* initially bare Al(111), after adsorbing 1.2 I per nm², removal of one surface atom as AlI(g), 0.83 nm² cell: RPBE//r²SCAN+rVV10 (remark: not checked against measurements; an upper bound) E_rem, lowest value among the sites found, any ligands sourced from the surface 1.98 eV
* initially bare monoclinic HfO2(-111), after adsorbing 3.1 HCl per nm², removal of one surface atom as H2O(g), 1.31 nm² cell: RPBE//r²SCAN+rVV10 (remark: not checked against measurements; a rebuilt layer, which a real surface needn't reach; an upper bound) E_rem, lowest value among the sites found, any ligands sourced from the surface 1.45 eV
* Si0.5Ge0.5(100)-(2×1), initially with one H on each dimer atom, in which 1.6 H per nm² have been swapped for I, removal of one surface atom as GeI(g), simulation cell with a 1.23 nm² cross-section parallel to the surface: rev-vdW-DF2//r²SCAN+rVV10 (remark: not checked against measurements; an upper bound; one random arrangement of the alloy) E_rem, lowest value among the sites found, any ligands sourced from the surface 4.78 eV
* Si(110) with one H on every top Si atom after H→F exchange of 2.4 per nm², removal of one surface atom as SiF(g), simulation cell with a 1.25 nm² cross-section parallel to the surface: r²SCAN+rVV10 (remark: not checked against measurements; an upper bound) E_rem, lowest value among the sites found, any ligands sourced from the surface 5.66 eV
* initially bare Cu(100), after adsorbing 11.8 I per nm², removal of one surface atom as CuI(g), 1.01 nm² cell: r²SCAN+rVV10 (remark: not checked against measurements; a rebuilt layer, which a real surface needn't reach; an upper bound; r2SCAN+rVV10's magnetism here may be an artefact) E_rem, lowest value among the sites found, any ligands sourced from the surface 2.57 eV
* initially bare α-Al2O3(0001) slab carrying 5.1 adsorbed HBr per nm², removal of one surface atom as H2O(g), simulation cell with a 1.37 nm² cross-section parallel to the surface: RPBE//r²SCAN+rVV10 (remark: not checked against measurements; an upper bound) E_rem, lowest value among the sites found, any ligands sourced from the surface 1.47 eV